Crystal	System	Functional	Remark	¹⁹⁷Au isotropic hyperfine coupling constant [MHz]	Axial hyperfine constant b of the ¹⁹⁷Au nucleus (where A∥ = a + 2b) [MHz]
Si	Ga_Si–Au_Si pair, charge +1, spin 1/2, about Cs symmetry, nucleus: Au with 3 Si at 2.42 to 2.44 Å and 1 Ga at 2.64 Å, part of the defect, 2.42 Å from the atom with the most spin	r²SCAN on HSE06 geometries	transition-metal guests' couplings missed their lab check	-46.7	15.1